* thermal ALD cycle CoCl2 → purge → Si3H8 → purge for CoSi2 on the Co/Si-terminated (110) surface of CoSi2, doses: 10 Pa for 2 s then 100 Pa for 10 s, with 5 s purges: a mean-field microkinetic model on rev-vdW-DF2 (worse than guessing on published processes) (remark: this model missed its lab check; growth may be false or begin too cold, as the functionals may put it too far downhill; growth from the precursor alone may be false; some by-products' volatility is assumed; unlimited, CVD-like growth from an endless supply of gas; the amount may depend on the film's assumed reach) net GPC (Co, 300 °C) 49 atoms/nm², net GPC (Si, 300 °C) 98 atoms/nm², net GPC (Co, 400 °C) 61 atoms/nm², net GPC (Si, 400 °C) 120 atoms/nm²
* AlN, Li_{Al}–Ti_{Al} pair, charge -2, spin 1/2, about Cs symmetry, nucleus: Ti with 4 N at 1.86 to 2.16 Å, part of the defect and with the most spin: HSE06 hybrid DFT (remark: not checked against measurements) quadrupole coupling constant eQV_zz/h for titanium-47 25.9 MHz, asymmetry parameter η 0.85
* theta-Al2O3 (space group C2/m), N on O's site, on the O site with 3 Al neighbours at a mean 1.79 Å, net spin 1 μB at charge 0 and 0 μB at charge -1, in a metastable form at charge -1: r2SCAN meta-GGA (remark: such barriers missed their lab check, and real ones can be far lower) classical e⁻ capture barrier (CCD curve crossing, q_initial = 0) 0.61 eV, non-radiative electron-capture barrier by Marcus theory, starting from charge state 0 0.65 eV, activation barrier for capture of a hole at charge -1, Marcus model 0.30 eV
* a free-standing (001) film of 6 cation layers cut from monoclinic (P21/c) HfO2, 2×1 cell, bare, doped with 2 La for Hf and 1 O vacancy per 53 Å² cell, dopants in the second cation layer: r²SCAN+rVV10 (remark: not checked against measurements) mean Δ bond vector, doped vs undoped, in cation layer 1 from the dopant-side face 0.50 Å, mean Δ bond vector, doped vs undoped, in cation layer 2 from the dopant-side face 0.58 Å, mean Δ bond vector, doped vs undoped, in cation layer 3 from the dopant-side face 0.14 Å, mean Δ bond vector, doped vs undoped, in cation layer 4 from the dopant-side face 0.05 Å, mean Δ bond vector, doped vs undoped, in cation layer 5 from the dopant-side face 0.02 Å, mean Δ bond vector, doped vs undoped, in cation layer 6 from the dopant-side face 0.01 Å
* (Ca, Ti) co-doped layered hexagonal AlN with 16.7% Ca and 16.7% Ti on the cation sites, layers held flat, εxx = εyy = -1% referred to the wurtzite phase's (0001) plane, one SQS realization, Al32Ca8Ti8N48: DFT-LDA (remark: not checked against measurements) unit-cell parameter a 3.197 Å, c 4.499 Å
* the aqueous cleavage of the Ge-O bond of Ge(OH)3-OGe(OH)3 (a cluster model of GeO2) by HF2⁻, 1 further explicit water, etchant at 1 mol/L, associative path: ωB97M-V/C-PCM//B3LYP-D4 (remark: this method missed its lab check; in ωB97M-V/SMD it lies below a neighboring minimum, so is no barrier from that side; with so few waters the separated reactants lie too high, so the etchant seems too reactive) Gibbs free energy change from the isolated reactants to the second transition state (hydrogen transfer) at 25 °C -2.5 kJ/mol
* the reaction HCOOH* → COOH* + H* on Mo(110) precovered with 2.7 N(CH3)2 per nm², 1.12 nm² cell: optB88-vdW//rev-vdW-DF2 (remark: the same calculation in rev-vdW-DF2 missed its lab check on clean surfaces' barriers) activation energy from the adsorbed reactant 0.40 eV, transition-state energy relative to the separately adsorbed products 1.02 eV, change in transition-state energy from the clean surface, with both energies relative to the gas 0.01 eV
* hexagonal HfB2 (space group P6/mmm, No. 191), molybdenum diffusion via vacancies, occupying the Hf lattice site, associated with a missing Hf atom: RPBE on r²SCAN geometries (remark: not checked against measurements; a lower path may be missing; activation energies built on it missed their lab check) migration barrier within the (001) plane 6.39 eV, highest transition-state energy among the impurity hops, referenced to the ground-state impurity–vacancy complex 6.39 eV